Calculated properties

When the reaction Ir(acac)3(g) + 3/2 SiH(CH3)3(g) → Ir(s) + 3/2 SiH3OC(CH3)(CHC(CH3)(O))(g) + 3/2 Hacac(g) + 9/4 C2H4(g) (Hacac: acetylacetone (enol), acac: acetylacetonate) is calculated with rev-vdW-DF2 (remark: this method missed its lab check, putting depositions too far uphill), the ΔE_rxn (electronic) is 2.66 eV, the ΔG_rxn (200 °C, each gas at 1 bar) is 0.12 eV, the ΔG_rxn (300 °C, each gas at 1 bar) is -0.34 eV and the ΔG_rxn (400 °C, each gas at 1 bar) is -0.79 eV.
We ran r²SCAN+rVV10//rev-vdW-DF2 on the reaction Ni(acac)2(g) + 4 SiH3Cl(g) → NiSi2(s) + 2 SiCl2(g) + 3 C2H2(g) + 4 CO(g) + 10 H2(g) (acac: acetylacetonate) (remark: this method missed its lab check, putting depositions too far uphill) and found that its ΔE_rxn (electronic) is 16.50 eV, its ΔG_rxn (200 °C, each gas at 1 bar) is 5.59 eV, its ΔG_rxn (300 °C, each gas at 1 bar) is 3.67 eV and its ΔG_rxn (400 °C, each gas at 1 bar) is 1.73 eV.
When the reaction Ru(CH2CHCHCH2)(PhEt)(g) + 12 NH3(g) → Ru(s) + 12 HCN(g) + 20 H2(g) (PhEt: ethylbenzene) is calculated with rev-vdW-DF2 (remark: this method missed its lab check, putting depositions too far uphill), the ΔE_rxn (electronic) is 25.45 eV, the ΔG_rxn (200 °C, each gas at 1 bar) is 8.66 eV, the ΔG_rxn (300 °C, each gas at 1 bar) is 6.12 eV and the ΔG_rxn (400 °C, each gas at 1 bar) is 3.52 eV.
When the reaction Mo((CH3)3CN)2(N(CH3)2)2(g) → Mo(s) + (CH3)3CNH2(g) + CH3C(CH2)CH3(g) + 2 CH3NCH2(g) + 1/2 H2(g) + 1/2 N2(g) is calculated with optB88-vdW//rev-vdW-DF2 (remark: this method missed its lab check, putting depositions too far uphill), the ΔE_rxn (electronic) is 2.62 eV, the ΔG_rxn (200 °C, each gas at 1 bar) is -0.66 eV, the ΔG_rxn (300 °C, each gas at 1 bar) is -1.26 eV and the ΔG_rxn (400 °C, each gas at 1 bar) is -1.87 eV.
When the reaction 2 Co(iPr-dad)2(g) + 9 Al(CH3)3(g) + 49/6 H2(g) → Co2Al9(s) + 76/9 CH3CHCH2(g) + 8 HCN(g) + 77/3 CH4(g) (iPr-dad: 1,4-diisopropyl-1,4-diazabutadiene) is calculated with RPBE//rev-vdW-DF2 (remark: this method missed its lab check, putting depositions too far uphill), the ΔE_rxn (electronic) is -10.35 eV, the ΔG_rxn (200 °C, each gas at 1 bar) is -24.73 eV, the ΔG_rxn (300 °C, each gas at 1 bar) is -27.72 eV and the ΔG_rxn (400 °C, each gas at 1 bar) is -30.61 eV.
When the reaction RuCp2(g) + 1/3 Si3H8(g) → RuSi(s) + 2 CpH(g) + 1/3 H2(g) is calculated with rev-vdW-DF2 (remark: this method missed its lab check, putting depositions too far uphill), the ΔE_rxn (electronic) is -1.41 eV, the ΔG_rxn (200 °C, each gas at 1 bar) is -2.08 eV, the ΔG_rxn (300 °C, each gas at 1 bar) is -2.23 eV and the ΔG_rxn (400 °C, each gas at 1 bar) is -2.38 eV.
We ran RPBE//rev-vdW-DF2 on the reaction 3 Rh(CH2CHCH2)3(g) + 2 Si2H6(g) → Rh3Si4(s) + 9 CH3CHCH2(g) + 3/2 H2(g) (remark: this method missed its lab check, putting depositions too far uphill) and found that its ΔE_rxn (electronic) is -12.22 eV, its ΔG_rxn (200 °C, each gas at 1 bar) is -16.11 eV, its ΔG_rxn (300 °C, each gas at 1 bar) is -17.01 eV and its ΔG_rxn (400 °C, each gas at 1 bar) is -17.88 eV.
When the reaction Sc(MeCp)3(g) + 3/2 [AlI3]2(g) + 3 H2(g) → Al3Sc(s) + 3 cyclo[C(CH2)CHCHCHCH](g) + 9 HI(g) is calculated with RPBE//rev-vdW-DF2 (remark: this method missed its lab check, putting depositions too far uphill), the ΔE_rxn (electronic) is 13.31 eV, the ΔG_rxn (200 °C, each gas at 1 bar) is 7.93 eV, the ΔG_rxn (300 °C, each gas at 1 bar) is 6.98 eV and the ΔG_rxn (400 °C, each gas at 1 bar) is 6.04 eV.
When the reaction Rh(Me-amd)(CO)2(g) + NH3(g) → Rh(s) + 3 HCN(g) + 2 CO(g) + 5/2 H2(g) + CH4(g) (Me-amd: N,N'-dimethylacetamidinate) is calculated with rev-vdW-DF2 (remark: this method missed its lab check, putting depositions too far uphill), the ΔE_rxn (electronic) is 5.98 eV, the ΔG_rxn (200 °C, each gas at 1 bar) is 0.80 eV, the ΔG_rxn (300 °C, each gas at 1 bar) is -0.09 eV and the ΔG_rxn (400 °C, each gas at 1 bar) is -0.99 eV.
We ran rev-vdW-DF2 on the reaction 3/2 Ir(s) + O3(g) → 3/2 IrO2(s) (remark: not checked against measurements) and found that its ΔE_rxn (electronic) is -5.52 eV, its ΔG_rxn (200 °C, each gas at 1 bar) is -4.38 eV, its ΔG_rxn (300 °C, each gas at 1 bar) is -4.16 eV and its ΔG_rxn (400 °C, each gas at 1 bar) is -3.93 eV.
When the reaction [NiCl2]2(g) + 4 SiH2Cl2(g) → Ni2Si(s) + 3 SiCl4(g) + 4 H2(g) is calculated with RPBE//rev-vdW-DF2 (remark: this method missed its lab check, putting depositions too far uphill), the ΔE_rxn (electronic) is -5.36 eV, the ΔG_rxn (200 °C, each gas at 1 bar) is -5.68 eV, the ΔG_rxn (300 °C, each gas at 1 bar) is -5.72 eV and the ΔG_rxn (400 °C, each gas at 1 bar) is -5.76 eV.
We ran RPBE//rev-vdW-DF2 on the reaction 7/3 IrAl(s) + IrCl(CO)3(g) → Al2O3(s) + 10/3 Ir(s) + 3 C(s) + 1/6 [AlCl3]2(g) (remark: this method missed its lab check, putting depositions too far uphill) and found that its ΔE_rxn (electronic) is -5.84 eV, its ΔG_rxn (200 °C, each gas at 1 bar) is -4.38 eV, its ΔG_rxn (300 °C, each gas at 1 bar) is -4.09 eV and its ΔG_rxn (400 °C, each gas at 1 bar) is -3.80 eV.
We ran optB88-vdW//rev-vdW-DF2 on the reaction MoBr4(g) + 8 SiH2Cl2(g) → MoSi2(s) + 4 SiCl4(g) + 2 SiBr2(g) + 8 H2(g) (remark: this method missed its lab check, putting depositions too far uphill) and found that its ΔE_rxn (electronic) is -0.62 eV, its ΔG_rxn (200 °C, each gas at 1 bar) is -2.96 eV, its ΔG_rxn (300 °C, each gas at 1 bar) is -3.36 eV and its ΔG_rxn (400 °C, each gas at 1 bar) is -3.78 eV.
We ran optB88-vdW//rev-vdW-DF2 on the reaction Ti(N(CH3)2)2Cl2(g) + 7 AlH3(N(CH3)3)(g) → Al3Ti(s) + 2 AlH2(N(CH3)2)(g) + 2 AlH2Cl(g) + 7 N(CH3)3(g) + 13/2 H2(g) (remark: this method missed its lab check, putting depositions too far uphill) and found that its ΔE_rxn (electronic) is 3.75 eV, its ΔG_rxn (200 °C, each gas at 1 bar) is -2.57 eV, its ΔG_rxn (300 °C, each gas at 1 bar) is -3.77 eV and its ΔG_rxn (400 °C, each gas at 1 bar) is -4.96 eV.
When the reaction W((CH3)3CN)2(N(CH3)2)2(g) + H2(g) → W(s) + 2 CH3C(CH2)CH3(g) + 2 CH3NCH2(g) + 2 NH3(g) is calculated with optB88-vdW//rev-vdW-DF2 (remark: this method missed its lab check, putting depositions too far uphill), the ΔE_rxn (electronic) is 2.95 eV, the ΔG_rxn (200 °C, each gas at 1 bar) is -0.39 eV, the ΔG_rxn (300 °C, each gas at 1 bar) is -1.05 eV and the ΔG_rxn (400 °C, each gas at 1 bar) is -1.70 eV.
When CoH(PF3)4(g) + AlH(CH3)2(g) → CoAl(s) + 4 PF3(g) + 2 CH4(g) is calculated with rev-vdW-DF2 (remark: this method missed its lab check, putting depositions too far uphill), the ΔE_rxn (electronic) is -0.91 eV, the ΔG_rxn (200 °C, each gas at 1 bar) is -3.58 eV, the ΔG_rxn (300 °C, each gas at 1 bar) is -4.12 eV and the ΔG_rxn (400 °C, each gas at 1 bar) is -4.64 eV.